Computed values

1. BaCuZnAl (No. 160), neutral H in an interstitial position (H_i), 32-atom supercell: PBEsol average DOS within approximately ±0.4 eV of the Fermi level 0.502 states/eV per atom
2. Y3CuAl3Ge2 (No. 157), neutral antisite Al on the Ge sublattice (Al_Ge), 27-atom supercell: HISS average DOS within approximately ±0.4 eV of the Fermi level 0.319 states/eV per atom
3. Mn4NiAuN2 (No. 187), substitutional Co impurity at the Ni site (Co_Ni), 1-in-4 replacement: WC average DOS within approximately ±0.4 eV of the Fermi level 0.641 states/eV per atom, near-EF spin polarization -32.07 %, net μ_spin per cell 46 μB, maximum local spin moment 2.730 μB
4. SnSi6CGe6 (No. 1), neutral vacant Si site (Va_Si) (site 3 of 6), 28-atom supercell: HISS average DOS within approximately ±0.4 eV of the Fermi level 0.135 states/eV per atom
5. Cs2HgF5 (No. 123), substitutional Zn impurity at the Hg site (Zn_Hg), 1-in-4 replacement: HSE06 average DOS within approximately ±0.4 eV of the Fermi level 0.270 states/eV per atom
6. VMoMn4 (No. 216): r2SCAN average DOS within approximately ±0.4 eV of the Fermi level 1.319 states/eV per atom
7. TaMo3S7Te (P3m1): HSE06 average DOS within approximately ±0.4 eV of the Fermi level 0.179 states/eV per atom
8. Mg2Ga (No. 159): mBEEF average DOS within approximately ±0.4 eV of the Fermi level 0.335 states/eV per atom
9. Ba3LaTa2O9 (No. 164): HSE06 average DOS within approximately ±0.4 eV of the Fermi level 0.193 states/eV per atom
10. Mg2Pd4In3 (No. 164), substitutional Au impurity at the Pd site (Au_Pd) (14-fold site), 1-in-16 replacement: r2SCAN average DOS within approximately ±0.4 eV of the Fermi level 0.321 states/eV per atom
11. La6Co6Ni6As11P (No. 21): r2SCAN average DOS within approximately ±0.4 eV of the Fermi level 0.564 states/eV per atom
12. ZnNbF6 (R-3), neutral F interstitial, 32-atom cell: r2SCAN+SOC (remark: doubtful: the average over energy may be far from the value at the Fermi level itself, and can even change the other way) average DOS within approximately ±0.4 eV of the Fermi level 0.772 states/eV per atom